AgPt3Cu2Al10 (Amm2) by GGA-PBEsol → density of states within about 0.4 eV of the Fermi energy 0.344 states/eV per atom